Calculated properties

With r²SCAN+rVV10, we obtain for a surface O atom (bonded to 2 Si, and to Hf of the adsorbate; 0.5 Å below the adsorbate-free surface's top heavy atom) beside intact adsorbed HfCp(NMe2)3 on a-SiO2 with F coverage of 4.1 nm⁻² (areal coverage of 0.69 per square nanometer) (remark: one small patch, and a learned potential made the glass; the surface is metastable, as it has a lower form) a distance from O to its nearest bonded Si neighbour of 1.61 Å, a longest O-Si bond distance of 1.81 Å and a substrate–adsorbate bond distance d(O–Hf) of 2.27 Å.